DFT results

Ga2AlAs3 in Cc, #9, neutral As vacancy (site 2 of 3), 48-atom cell, from the pure elements by r²SCAN (remark: doubtful) => defect formation enthalpy ΔH_f 3.75 eV
K2NaI3(100) in Immm, #71, 7.2 Å film by SCAN+rVV10 => electron affinity χ 1.81 eV
SrV2O6(010) in C2/m, #12, 5.4 Å film by MS0 => calculated E_gap 2.66 eV
ordered AlTeCl0.5I0.5 in Cm, #8, neutral Cl vacancy, 36-atom cell by PBEsol+SOC => calculated widest band gap in the vicinity of the Fermi level 0.740 eV, calculated HOMO-LUMO gap 0.740 eV
ScSb(11-20) in P63/mmc, #194, 4.1 Å film by WC => calculated direct gap E_g,dir 0.580 eV
CuPN2 in I-42d, Be substituting for Cu, 1 in 8 by HSE06 => calculated widest band gap in the vicinity of the Fermi level 2.573 eV, calculated HOMO-LUMO gap 0.000 eV
Pt3Pd5 in R-3m, #166, Au dopant on a Pd site (site 3 of 3), 1 in 20 by HSE06 => mean density of states in a window of roughly ±0.4 eV centred on E_F 1.183 states/eV per atom
La3Au2As4, slab model of the (010) surface, about 8 Å thick (on the ordered crystal's own axes) by PBEsol => work function φ 3.95 eV